{"compound": "TeSe7", "space_group": "Pm-3m", "method": "LDA", "remark": "doubtful: it includes the strain energy of another functional's geometry", "energy of mixing from Te and Se in the Pm-3m structure [meV/atom]": 11.71}